Computed values

Q: What does RPBE on rescaled rev-vdW-DF2 geometries give for outward diffusion of H at the W(110) surface (the most weakly bound atom of an adsorbed layer of 15.8 H atoms/nm² (9 per cell), with the others left on the surface, from its most stable site up to 2.15 Å deep to that on the surface) (remark: not checked against measurements; metastable, as a structure with another adatom moved lies lower; the saddle leads to a state with another adatom moved; not the effective barrier, as the route passes a lower minimum that would trap the atom)?
A: The saddle-point energy relative to the initial site, ZPE not included is 0.08 eV.